1. atomic Cl adsorbed on α-cristobalite SiO2(101) with 4.9 Si-H per nm², coverage 0.61 per nm²: RPBE-D3//r2SCAN+rVV10 (remark: not checked against measurements; at best metastable, as a reacted form is lower in r2SCAN+rVV10) E_ads (negative for stable adsorption) -0.61 eV, adsorption energy with respect to 1/2 Cl₂(g) 0.69 eV